First-principles data

YScInN₃ (space group P3m1, #156), neutral antisite yttrium on the scandium sublattice, supercell size: 24 atoms / hybrid DFT (HSE06) / calculated largest Eg near the Fermi energy: 2.174 eV / calculated ε(lowest unoccupied) − ε(highest occupied): 2.174 eV
TiGeO₄ (space group Cmmm, #65), neutral missing germanium atom, supercell size: 24 atoms / hybrid DFT (HSE06) / calculated largest Eg near the Fermi energy: 1.835 eV / calculated ε(lowest unoccupied) − ε(highest occupied): 1.543 eV / total spin moment per cell: 4 μ_B / largest local spin magnetic moment μ_spin: 0.955 μ_B
In₂NP(11-20) surface (space group P3m1, #156), 5.8-Å-thick slab / DFT (PBE) / ionization potential: 5.17 eV
SnGe₂SeTe₂ (space group P3m1, #156) / DFT (PBEsol) (remark: without LO-TO splitting) / highest-frequency Γ mode without LO–TO splitting: 170 1/cm
ordered ScAl₀.₅Ga₀.₅O₃ (space group R3, #146) / MACE-MPA-0 (machine-learned potential) / elastic stiffness constant C44: 83.16 GPa / largest normal-mode wavenumber at the simulation cell's Brillouin-zone center: 654.8 1/cm / isotropic Poisson ratio (VRH): 0.286 / longitudinal wave velocity of the polycrystalline aggregate: 8.075 km s⁻¹ / polycrystalline shear wave velocity: 4.423 km s⁻¹ / Debye temperature from elastic wave velocities: 670.4 K
zircon-type ScPO₄(110) surface (space group I4₁/amd, #141), 4.7-Å-thick slab / DFT (r2SCAN) / electron affinity: 3.67 eV
CdHg₆Se₂Te₅ (space group R3m, #160), antimony atom occupying a tellurium lattice site (site 5 of 5), 6.67% Sb substitution / DFT (PBE) / a: 4.620 Å / c-axis lattice parameter: 79.38 Å / ⟨dNN⟩ (dopant site, 4-fold coordination): 2.766 Å / atomic volume change ΔΩ/Ω0: -0.330 %
cubic Na₃SbSe₄ / PET-OMat-S (machine-learned potential) / heat of formation: -0.73 eV per atom
ordered RbAuI₀.₅Br₂.₅ (space group P1, #1) / DFT (PBE) / calculated E_gap: 0.30 eV
perovskite YCrO₃(100) surface, 8.4-Å-thick slab / DFT (PBE) (remark: not the ground state) / ionization potential: 4.06 eV
ordered In₀.₈Al₀.₁Ga₀.₁As (space group Pm, #6) / DFT (PBEsol) / excess enthalpy over a mechanical mixture of R3m In₄GaAs₅ and R3m In₄AlAs₅: 0.533 meV per atom
monteponite (CdO) / r²SCAN+rVV10 / DOS near EF (about ±0.2 eV): 0.061 states/eV per atom
PtNiGe₂(100) surface (space group Pmn2₁, #31), 7.2-Å-thick slab / WC (remark: doubtful: it includes the strain energy of another functional's geometry) / γ_surf: 1.59 J m-2
hcp Pd(0001) surface, 9.1-Å-thick slab / DFT-LDA / calculated E_gap: 0.00 eV [observed: bulk Pd (Fm-3m): band gap 0 eV (a metal, no gap)]
Cs2Rb2Cl3Br (space group Pmm2), neutral Rb interstitial, under +0.8% of biaxial strain in the (100) plane ({110} on the underlying tetragonal axes), 32-atom cell, from the pure elements / DFT (PBEsol) (remark: doubtful: it includes the strain energy of another functional's geometry) / formation enthalpy: 1.89 eV
InCu₃O₂ (space group R-3m, #166), cadmium atom occupying an indium lattice site, 1 out of 4 / DFT (PBEsol) / a: 5.724 Å / c-axis lattice parameter: 9.718 Å / ⟨dNN⟩ (dopant site, 2-fold coordination): 2.413 Å / atomic volume change ΔΩ/Ω0: -0.818 %
ordered Al₀.₅Ga₀.₅P₀.₂₅Sb₀.₇₅ (space group Amm2, #38) / DFT (PBEsol) / calculated ε(lowest unoccupied) − ε(highest occupied): 0.142 eV
ZrSn₂GeO₈ (space group I-4, #82) / DFT (PBEsol) / cell volume per atom: 10.9 Å^3/atom
Hf₂TiC₃ (space group P-3m1, #164), neutral interstitial carbon, pure-element reservoirs, 24-atom supercell / DFT (PBE) (remark: doubtful: it includes the strain energy of another functional's geometry) / formation enthalpy: 2.97 eV
Bi₃SbSe₂Te₄, 2D sheet / DFT (PBE) (remark: doubtful) / electron affinity: 4.72 eV
L21 TiFe₂Sn(110) surface, 6.3-Å-thick slab / DFT (r2SCAN) (remark: doubtful) / WF: 4.34 eV
α-Si3N4 (space group P31c), C substituting for N (site 2 of 4), 1 in 16 / SCAN (remark: doubtful: the moment doesn't fit the electron count, so bands are partly filled on this k-mesh) / total spin moment per cell: 0.500 μ_B / largest local spin magnetic moment μ_spin: 0.211 μ_B
Ba6N2BiSb (space group P-6m2) / DFT (PBE) / hole effective mass (harmonic mean over directions): 0.207 m₀ / shear modulus (VRH average): 10.43 GPa / VRH Young's modulus: 27.61 GPa / largest normal-mode wavenumber at the simulation cell's Brillouin-zone center: 425.3 1/cm / excess enthalpy over a mechanical mixture of P63/mmc Ba₃NSb and P63/mmc Ba₃NBi: 0.903 meV per atom
AlBN₂ (space group Cm, #8), neutral missing aluminum atom (5-fold site), -0.5% biaxial strain in the (001) plane of the ordered structure, 32-atom supercell, referenced to the pure elements / RPBE (remark: doubtful: it includes the strain energy of another functional's geometry) / formation enthalpy: 5.07 eV